Simulation summary

1. monoclinic ZrO2 (P21/c), interstitial Ar: DD-RSH-CAM (remark: the carriers may be the host's own; a lower state may be missing; a further charge may be stable; this method missed its lab check) maximum stable charge state, q_max 2 e
2. rutile titanium dioxide, substitutional tungsten on the titanium site (W_Ti), 0 charge state, spin-1, near-Cs symmetry: DD-PBE0 on HSE06 geometries total oxygen spin population 0.20 electrons, total titanium spin population 1.21 electrons, total tungsten spin population 0.59 electrons
3. clean β-Si3N4(0001) surface, Zr atom (bonded to 3 N and C, and to 3 N of the surface) of intact adsorbed ZrCp(NMe2)3, surface coverage 0.67 nm⁻²: HSE06 ΔSCF on r2SCAN+rVV10 geometries (remark: not checked against measurements; the surface is metastable, as it has a lower form; partly dissociated, with a bond stretched by over 18%; less sure, as electrons probably drifted into a level that the hole pulls down; less sure for a transition metal in a compound) ΔE_B(Zr 3d5/2) referenced to Zr bonded to 3 N and 5 C in gas-phase CpZr(NMe2)3 1.80 eV
4. platinum (Fm-3m), vacancy-trapped helium: r2SCAN (remark: not checked against measurements; run without spin, though r2SCAN would give the crystal moments) common logarithm of the vacancy content per matrix atom that puts half of the He in He–vacancy complexes at 100 °C -50.6, common logarithm of the vacancy content per matrix atom that puts half of the He in He–vacancy complexes at 400 °C -27.7, common logarithm of the vacancy content per matrix atom that puts half of the He in He–vacancy complexes at 800 °C -17.2